We ran HSE06 hybrid DFT on Cs2AgAs (Cmcm) and found that its calculated E_gap is 1.64 eV.

We ran HSE06 hybrid DFT on Cd2MgTe3 (Cc, no. 9) and found that its calculated E_gap is 2.18 eV.

We ran r2SCAN meta-GGA on Be4CdS2Se3 (Imm2, no. 44) (+1.5% uniaxial deformation along [010]) and found that its wavenumber of the lowest-lying optical phonon at the Brillouin zone centre (negative if imaginary) is 50.60 cm^-1, its one-third of the trace of the high-frequency dielectric tensor is 5.603 and its n_avg (long-wavelength limit, mean over directions) is 2.367.

We ran HSE06 hybrid DFT on Sn2Zr (Cmcm, no. 63) and found that its volume is 22.8 Å3/atom.